Calculated properties

transition-state theory on r2SCAN+rVV10 gives one Cl2 molecule in a-SiO₂ (at one supercell's bottleneck, ringed by 7 Si and 7 O atoms and centred 2.2 Å from the nearest atom of the empty host, with a closest Cl–O contact of 2.79 Å) (remark: not checked against measurements; a learned potential made the glass; may hold only below about 10^2 Pa; uncertain by an order of magnitude or more; a real film may be far more permeable) a decimal logarithm of the permeability P (mol m⁻¹ s⁻¹ Pa⁻¹) of that simulation cell in the dilute-gas limit at 25 °C of -42.2.
r2SCAN predicts that wurtzite Al₀.₆₇Sc₀.₃₃N alloyed with Y at 8.33% of the cation sites (no applied stress, one SQS realization with cell contents Al₂₈Sc₁₆Y₄N₄₈, uniformly poled (one domain)) (remark: not checked against measurements) has a stress-form piezoelectric constant (e33) of 2.50 C/m², a stress-form piezoelectric constant (e31) of -0.70 C/m², a stress-form piezoelectric constant (e15) of -0.26 C/m² and an e31,eff of a substrate-clamped thin film of -2.35 C/m².
rev-vdW-DF2 gives ReF₆/Cu(111), clean surface (non-dissociative adsorption, θ = 1.14 nm⁻²) a closest bonding distance of adsorbate F to surface Cu of 2.14 Å.
a collision-limit estimate on CCSD(T)//PBE0-D3(BJ) gives the gas-phase reaction Si(OMe)3(iPr-amd) → Si(OMe)3 + iPr-amd (iPr-amd: N,N'-diisopropylacetamidinato) (remark: not checked against measurements) a log10 of an upper bound on the high-pressure rate constant in s⁻¹ at 200 °C of -25.4, a log10 of an upper bound on the high-pressure rate constant in s⁻¹ at 300 °C of -17.2 and a log10 of an upper bound on the high-pressure rate constant in s⁻¹ at 400 °C of -11.4.
a collision-limit estimate on CCSD(T)//PBE0-D3(BJ) gives the gas-phase reaction GaCl2(NHtBu) → GaCl2 + NHtBu (remark: not checked against measurements) a log10 of an upper bound on the high-pressure rate constant in s⁻¹ at 200 °C of -19.3, a log10 of an upper bound on the high-pressure rate constant in s⁻¹ at 300 °C of -12.5 and a log10 of an upper bound on the high-pressure rate constant in s⁻¹ at 400 °C of -7.8.
r2SCAN with semicore states predicts that an O atom (bonded to 1 In and 2 Zn at 1.83 to 2.04 Å) in amorphous indium gallium zinc oxide with an atomic ratio of In:Ga:Zn = 1:1:2 (pristine, quenched model 6) (remark: such values missed their lab check; a learned potential made the glass) has a nuclear quadrupole coupling constant C_Q of ¹⁷O of 4.94 MHz.
rev-vdW-DF2 gives dissociation of adsorbed cyclo[C(CH(CH₃)₂)CHCHC(CH₃)(O)CHCH] into cyclo[C(C(CH₃)₂)CHCHC(CH₃)(O)CHCH]* and H* on Ru(101̄1) a breaking C-H bond distance at the TS of 1.47 Å, a magnitude of the imaginary vibrational wavenumber at the saddle point, slab kept rigid of 503 cm-1, a net adsorbate charge at the transition state from Bader analysis of -0.93 e and a zero-point energy correction to the forward activation energy of -0.12 eV.
r2SCAN gives an O atom (bonded to 2 In and 1 Ga; 3.32 Å from the defect) at interstitial H (charge -1; as H on metal; nearest metals Zn at 1.7 Å, In at 1.9 Å, In at 3.4 Å, Zn at 3.5 Å and Ga at 3.5 Å) in low-density amorphous InGaZnO₄ (4.75 g/cm³) (remark: such values missed their lab check; a learned potential made the glass; usually not the lowest form at this charge; includes a lasting rearrangement of the glass) a nuclear quadrupole coupling constant C_Q of ¹⁷O of -5.25 MHz and a quadrupolar asymmetry of 0.83.
HSE06 ΔSCF on r2SCAN+rVV10 geometries predicts that a C atom (in C3H9Si; bonded to 3 H and Si; one of 3 alike) of reacted SiMe3Cl (split into C3H9Si (on O) and Cl (on Hf)) on hydroxylated monoclinic HfO₂ (1̄11) facet with 2.3 terminal OH and 2.3 μ-OH groups per nm² (areal coverage of 0.76 per square nanometer) (remark: not checked against measurements; other products may be lower) has a core-level shift (CLS) of C 1s relative to the C atom with 3 H and one Si as nearest neighbors in the free Me3SiCl molecule of -0.85 eV.
r2SCAN predicts that argon trapped by the aluminum vacancy in scandium trialuminide (Al₃Sc) (space group Pm3̄m) (remark: not checked against measurements; the small cell strains the interstitial, raising its energy) has a log10 of the vacancy concentration per host atom required to trap 50% of the Ar at 100 °C of -49.6, a log10 of the vacancy concentration per host atom required to trap 50% of the Ar at 400 °C of -27.4 and a log10 of the vacancy concentration per host atom required to trap 50% of the Ar at 800 °C of -17.1.
RPBE//r2SCAN+rVV10 gives the reaction H* + H* → H2(g) (recombinative desorption) at neighbouring atoms of two dimers in one row (Si-H and Si-H) on H-covered Si(001)-2×1, strained by +1.5% in its plane (2.44 nm² cell) (remark: r2SCAN+rVV10 missed its lab check on barriers) an E_act of 2.13 eV, a reverse reaction barrier relative to the adsorbed product state of 0.03 eV and an overall kinetic barrier for reaction and desorption (largest cumulative climb between any state and a later one) of 2.13 eV.
harmonic transition-state theory on r2SCAN+rVV10//rev-vdW-DF2 gives the NO(a) → N(a) + O(a) dissociation step on the Si-terminated NiSi₂(111) facet (remark: the same calculation in rev-vdW-DF2 missed its lab check on barriers; the surface itself rearranges) a log10 of the rate constant of the forward reaction in s⁻¹ at 200 °C of 9.6, a log10 of the rate constant of the forward reaction in s⁻¹ at 300 °C of 10.3 and a log10 of the rate constant of the forward reaction in s⁻¹ at 400 °C of 10.8.
r2SCAN + transition-state theory with r2SCAN vibrations predicts that interstitial Al in CuAl2 (space group I4/mcm) (remark: this method missed its lab check on diffusion in compounds; its lowest form is Al on Cu's site plus Cu interstitial) has a log10 of the defect diffusion coefficient along the c axis in cm²/s at 300 °C of -11.4.
r2SCAN predicts that an O atom (bonded to 1 In, 1 Ga and 1 Zn; 2.54 Å from the defect) at an O vacancy (charge 0; the missing O was bonded to 1 In, 1 Ga and 2 Zn; nearest metals Ga at 1.7 Å, In at 1.9 Å, Zn at 2.0 Å, Zn at 2.6 Å and Ga at 2.8 Å) in amorphous indium gallium zinc oxide with an atomic ratio of In:Ga:Zn = 2:1:3 (remark: such values missed their lab check; a learned potential made the glass; it may ionize in a larger cell) has a nuclear quadrupole coupling constant C_Q of ¹⁷O of 5.16 MHz and a quadrupolar asymmetry of 0.14.
transition-state theory on r2SCAN+rVV10 predicts that the reaction Si-N + NH3 → Si-NH2 + H-N of one molecule with one Si-N bond in a-Si₃N₄ (one bond chosen as representative, 1.84 Å long, coordination 4 N at the attacked Si and 3 Si at the leaving N, angles to the bond at that N 102° and 118°) (remark: not checked against measurements; a learned potential made the glass; other bonds change too; may be several orders of magnitude too high; the highest of 2 saddles; the molecule is no longer intact at the start; a higher saddle may lie on the way; no tunnelling or back reaction) has a log₁₀ of the elementary-step rate constant in s⁻¹ once the molecule has reached the bond, at 25 °C of 6.7.
r2SCAN predicts that As_Te at the ISF on the (111) plane in zinc telluride (ZnTe) (space group F4̄3m) (charge state -1) has a Bader charge on As at the site closest to the fault plane of -0.78 e, a dNN(As), site closest to fault plane of 2.402 Å, a net atomic charge of As from Bader analysis, far from the fault of -0.78 e and a shortest interatomic distance to As at a site far from the fault of 2.399 Å.
r2SCAN+rVV10//rev-vdW-DF2 predicts that the surface step HCOOH* + I* → HCOO* + HI* on the (110) face of molybdenum (remark: the same calculation in rev-vdW-DF2 missed its lab check; the top lies below the separated reactants or products) has an activation barrier from reactants adsorbed at infinite separation of 1.41 eV.
r2SCAN+rVV10 predicts that one H2 molecule in organosilicate glass (SiCOH) with two methyl groups to three Si (modelled as Si27C18O45H54) (at one cell's bottleneck, centred 1.9 Å from the nearest atom of the undisturbed glass, closest contact H to H 2.34 Å) (remark: the glass is a bond-switching model) has a distance covered in the barrier-crossing hop of 4.3 Å, a maximum net displacement of a glass atom in the jump over the barrier of 0.2 Å, an activation energy for that single hop out of the shallower well (coarser computational settings) of 0.07 eV and a ΔE‡ for that one hop from the deeper to the shallower site (coarser settings) of 0.13 eV.
r2SCAN+rVV10 predicts that the initially bare bixbyite Y₂O₃(111) surface at an adsorbed HCl coverage of 0.5 nm⁻² (lateral cell area of 1.94 nm²) has a mean QTAIM (Bader) atomic charge in the starting surface, surface O subsequently bonded to 1 added H of -1.44 e, a mean QTAIM (Bader) atomic charge of surface O in the modified surface, 1 added H attached of -1.36 e, a mean d(O–Y) of intact back bonds, pre-modification, surface O receiving 1 added H of 2.198 Å and an average length of the unbroken O–Y back bonds after surface modification, for surface O atoms with 1 added H attached of 2.403 Å.
r2SCAN + T-matrix and Boltzmann transport predicts that a B-on-In substitution in ZB indium phosphide (with 1 × 10²⁰ cm⁻³ of charge-neutral defects) (remark: this method missed its lab check) has an average phonon-defect scattering rate at 0.5 THz of 0.083 ns⁻¹, an average phonon-defect scattering rate at 1 THz of 1.8 ns⁻¹, an average phonon-defect scattering rate at 1.5 THz of 15 ns⁻¹, an average phonon-defect scattering rate at 2 THz of 49 ns⁻¹ and an average phonon-defect scattering rate at 3 THz of 71 ns⁻¹.
ωB97M-V//ωB97X-D3(BJ) predicts that removal of a neutral NH₂ fragment from Ge(NH₂)₄⁺ in vacuum to leave Ge(NH₂)₃⁺ (remark: not checked against measurements) has an energy change on dissociation at 0 K of 1.21 eV.
optB88-vdW//rev-vdW-DF2 predicts that CH₃C(CH₃)CH₃ adsorbate on the silicon-terminated (112) face of tetragonal-phase WSi₂ (remark: the same calculation in rev-vdW-DF2 missed its lab check) has a formation energy relative to CH₄(g) and H₂(g) of 1.15 eV.
HISS gives a Si vacancy with added 4 H near the interface of nitrided SiO2 on 4H-SiC(11-20) (Δz = 2.2 Å into 4H-SiC from interface 1) (remark: one site in one model; shallow levels aren't counted) a lowest-energy charge state throughout the 4H-SiC gap of 0.00 e.
PBE0-D3(BJ) on r2SCAN+rVV10 geometries gives the reaction Zr-O + H2 → Zr-H + H-O of one molecule with one Zr-O bond in a-ZrO₂ (one bond chosen as representative, 2.13 Å long, coordination 6 O at the attacked Zr and 3 Zr at the leaving O, angles to the bond at that O 110° and 143°) (remark: a learned potential made the glass; the attacked bond doesn't fully break) a calculated E_LUMO − E_HOMO at Γ for the TS cell of 5.26 eV and a calculated Γ-point band gap of the product supercell of 4.83 eV.
r2SCAN predicts that a Zn atom (bonded to 3 O; to 4 O without the defect; 1.71 Å from the defect) at an O vacancy (charge 0; the missing O was bonded to 4 Zn; nearest metals Zn at 1.5 Å, Zn at 1.7 Å, Zn at 2.0 Å, Zn at 2.1 Å and Zn at 2.8 Å) in gallium zinc oxide (amorphous, 1 Ga per 5 Zn) (remark: such values missed their lab check; a learned potential made the glass) has a C_Q(⁶⁷Zn) of -23.8 MHz and a quadrupolar asymmetry of 0.50.
transition-state theory on r2SCAN+rVV10 gives tetrakis(dimethylamido)hafnium adsorbed on a full inhibitor layer of 3-hexyne (bound by hexyne → C6H9* + ½ H2; 3.4 per nm²) on bare W(110) surface (in-plane cell area 1.48 nm², pressure of the gas 10 Pa) (remark: not checked against measurements; with estimated vibrations) a lg θeq for molecular adsorption at 250 °C, with no reactions considered of -9.0.
r2SCAN predicts that InGaZnO₄ (R3m) containing 1.4×10²¹ cm⁻³ of Ti_In defects (11.1% of In sites) (Ga and Zn ordered into separate layers, periodic impurities in the neutral charge state, lattice vectors from r2SCAN before doping, SOC off) (remark: not checked against measurements; its carriers are neither clearly free nor bound) has a mean energy of the second-lowest majority-spin Ti d level in the conduction band (above the valence band edge) of 3.33 eV, a bottom of the second-lowest majority-spin Ti d level in the conduction band (above the valence band edge) of 3.33 eV, a top of the second-lowest majority-spin Ti d level in the conduction band (above the valence band edge) of 3.34 eV, a filling of the second-lowest majority-spin Ti d level in the conduction band of 0.0 % and a share on Ti of the second-lowest majority-spin Ti d level in the conduction band of 75 %.
LAK + Landauer transport gives the (111)-oriented rocksalt-TaN/fcc-Ir heterointerface with Ta termination on the TaN side (listed bottom to top, common cell with 3:4 surface unit cells, peak strain 0.5%, successive crystals' close-packed directions rotated 30°) (remark: the same calculation in r2SCAN missed its lab check on sharp joins of pure metals; an idealized interface) a specific resistance (resistance × area) of 1.04 fΩ m², an average reflected fraction of electrons incident from the lower TaN crystal of 62.8 %, a mean electron reflection probability for incidence from the upper Ir of 66.5 % and a Landauer conductance per unit area of 0.6230 ×10¹⁵ S/m².
HSE06-D3(BJ)//r2SCAN+rVV10 gives the reaction BH3(g) → BH2* + H* (dissociative adsorption) at the two atoms of one dimer (bare Si and bare Si) on clean Si(001)-2×1, with one P atom just under the site (2.36 nm² cell) (remark: r2SCAN+rVV10 missed its lab check on barriers; a higher saddle may lie on the way; its electronic state is in doubt; the saddle covers only a later part of the step) a forward barrier from the beginning of the reaction path of 0.05 eV, an ETS − E(separated reactants) of -2.12 eV and a reverse barrier height Eb,rev of 0.05 eV.
r2SCAN+rVV10//PBE0-D3(BJ) gives the gas-phase reaction Al(CH3CH(CH2)CH3)2Cl → AlCl + CH3CH(CH3)CH2CH2CH(CH3)CH3 (remark: not checked against measurements) a reaction enthalpy ΔrH at T = 298 K of 112.7 kJ/mol.
CCSD(T)//ωB97X-D3(BJ) predicts that the electron-attachment-induced cleavage of vapor-phase AsOBr₂ into neutral AsBr₂ and the atomic oxygen anion (remark: not checked against measurements) has a 0 K thermochemical threshold energy of 1.98 eV.
detailed balance with unit sticking on rev-vdW-DF2 predicts that Ti(N(CH3)2)3Cp adsorbed on Al-terminated γ-TiAl(110) (remark: this method missed its lab check on binding energies) has a log10(k_des/s⁻¹) at 200 °C of 10.1, a log10(k_des/s⁻¹) at 300 °C of 11.8 and a log10(k_des/s⁻¹) at 400 °C of 13.0.